DFT results

Calculations on K<sub>4</sub>H<sub>2</sub>O<sub>2</sub>BrCl (Pm) with r²SCAN yield a d<sub>avg</sub> (K site to first-shell neighbours) of 2.885 Å.

With HSE06, we obtain for Ta2O5 (Pmmn) (+3% biaxial strain in the (001) plane) a computed E<sub>gap</sub> of 3.52 eV. In the lab, unstrained Ta2O5 (phase not stated) shows a band gap of 4.0 eV (approximate).

With mBEEF, we obtain for CsLiH<sub>2</sub> (R3m) a computed minimum direct energy gap of 3.322 eV.

With SG4, we obtain for Sn<sub>3</sub>CSi<sub>2</sub> (Imm2) (remark: doubtful: it relaxed to a cell whose proportions differ from the given one's by over 8%) a formation energy of 0.40 eV/atom.

With r²SCAN, we obtain for BaCu<sub>2</sub> (P6/mmm) a D(E) averaged from about 0.2 eV below to about 0.2 eV above E<sub>F</sub> of 0.422 states/eV per atom and an average v<sub>F</sub> of 5.340 10⁵ m/s.

Calculations on BaAu2Sn2 (I4/mmm) (+1.5% shear strain between [110] and [001]) with MACE-MPA-0 (machine-learned potential) (remark: without LO-TO splitting) yield a highest-frequency Γ mode without LO–TO splitting of 116 cm-1.

With PBEsol, we obtain for Lu2PdAg (P4/mmm) (on the lattice of Sc2PdAg) a D(E) averaged from about 0.2 eV below to about 0.2 eV above E<sub>F</sub> of 0.637 states/eV per atom and an average v<sub>F</sub> of 5.789 10⁵ m/s.

Calculations on Li<sub>2</sub>CdSnTe<sub>3</sub>Se (Cm) with HSE06 yield a computed E<sub>gap</sub> of 1.56 eV.